thermal ALD of ZrAl3 on Al-terminated D023-ZrAl3(110) from ZrF4, then Al(CH3)2Cl, then H2, doses: 10 Pa for 2 s then 100 Pa for 10 s then 100 Pa for 10 s, with 5 s purges by a mean-field microkinetic model on rev-vdW-DF2 (worse than guessing on published processes) (remark: this model missed its lab check; whether it grows is reversed if a metal atom can join or leave the film with one halogen; saturation is unsure, as dense layers rebuild the surface; growth, with solid C favoured; the co-reactant alone keeps depositing its own metal; the outcome rests on a by-product's vapour pressure, which is very unsure) -> net Al deposition per ALD cycle at 400 °C 4.1 atoms/nm², net Zr deposition per ALD cycle at 400 °C 1.3 atoms/nm²
thermal ALD of CuAl2 on Al-terminated θ-CuAl2(001) from Cu(hfac)(cod), then Al(CH3)2Cl, then H2, doses: 10 Pa for 2 s then 100 Pa for 10 s then 100 Pa for 10 s, with 5 s purges, cod: 1,5-cyclooctadiene, hfac: hexafluoroacetylacetonate by a mean-field microkinetic model on r²SCAN+rVV10//rev-vdW-DF2 (worse than guessing on published processes) (remark: this model missed its lab check; the precursor already loosens a ligand as it lands; the model has no sink for the precursor's carbon, so any that stays limits growth; saturation is unsure, as dense layers rebuild the surface; no growth of CuAl2, with solid C favoured; that may be false, as this functional puts deposition too far uphill; not yet steady) -> net Al deposition per ALD cycle at 200 °C 0.0073 atoms/nm², net Cu deposition per ALD cycle at 200 °C 0.010 atoms/nm²
thermal ALD of CuAl on Al/Cu-terminated η2-CuAl(001) (axes b < c < a) from Cu(dmap)2, then AlI3, then H2, doses: 10 Pa for 2 s then 100 Pa for 10 s then 100 Pa for 10 s, with 5 s purges, dmap: 1-dimethylamino-2-propoxide by a mean-field microkinetic model on rev-vdW-DF2 (worse than guessing on published processes) (remark: this model missed its lab check; growth from the precursor alone may be false; the precursor already loosens a ligand as it lands; the model has no sink for the precursor's carbon, so any that stays limits growth; saturation is unsure, as dense layers rebuild the surface; unlimited, CVD-like growth from an endless supply of gas, off the film's composition, with solid C favoured) -> net Al deposition per ALD cycle at 300 °C 0.00 atoms/nm², net Cu deposition per ALD cycle at 300 °C 31 atoms/nm², net Al deposition per ALD cycle at 400 °C 0.00 atoms/nm², net Cu deposition per ALD cycle at 400 °C 870 atoms/nm²
thermal ALD of Ni2Al3 on Al-terminated Ni2Al3(10-11) from Ni(CO)4, then AlH(CH3)2, doses: 10 Pa for 2 s then 100 Pa for 10 s, with 5 s purges by a mean-field microkinetic model on rev-vdW-DF2 (worse than guessing on published processes) (remark: this model missed its lab check; growth from the precursor alone may be false; the model has no sink for the precursor's carbon, so any that stays limits growth; unlimited, CVD-like growth from an endless supply of gas, off the film's composition, with solid C favoured; the co-reactant alone keeps depositing its own metal) -> net Al deposition per ALD cycle at 400 °C 1.8e+06 atoms/nm², net Ni deposition per ALD cycle at 400 °C 0.47 atoms/nm²
thermal ALD of NiAl on Al-terminated NiAl(100) from Ni(tmeda)Cl2, then AlI3, then H2, doses: 10 Pa for 2 s then 100 Pa for 10 s then 100 Pa for 10 s, with 5 s purges, tmeda: tetramethylethylenediamine by a mean-field microkinetic model on optB88-vdW//rev-vdW-DF2 (worse than guessing on published processes) (remark: this model missed its lab check; growth from the precursor alone may be false; the precursor already loosens a ligand as it lands; the model has no sink for the precursor's carbon, so any that stays limits growth; no growth of NiAl; that may be false, as this functional puts deposition too far uphill; not yet steady) -> net Al deposition per ALD cycle at 200 °C 0.00 atoms/nm², net Ni deposition per ALD cycle at 200 °C 0.00 atoms/nm²